DFT results

Al2AsSb [P3m1] was studied in DFT (PBEsol), where its hole effective mass mh* harmonically averaged over directions equals 0.222 mₑ, its Voigt–Reuss–Hill shear modulus equals 32.29 GPa, its Young's modulus E in the Hill approximation equals 82.32 GPa, its elastic stiffness coefficient c11 equals 107.8 GPa and its elastic stiffness coefficient c12 equals 41.18 GPa.
Within DFT (LDA), Ti2W [I4/mmm] is found to have a cell volume per atom of 16 Å3/atom.
Within DFT (PBEsol), Cd5S3Se2 [I-4m2] (-1% uniaxial deformation along [001]) is found to have a minimum optical phonon frequency ω_min at the Γ point (imaginary modes negative) of 35.58 1/cm.
InAl2B2N5 [Imm2] (-3% uniaxial strain along [001]) was studied in MACE-MPA-0+D3(BJ) (machine-learned potential), where its minimum optical phonon frequency ω_min at the Γ point (imaginary modes negative) equals 123.5 1/cm.